Simulation summary

B1 SrTe by MS2 -> length of lattice vector a 6.681 angstrom; vs experiment: a = 6.66 Å (cF8)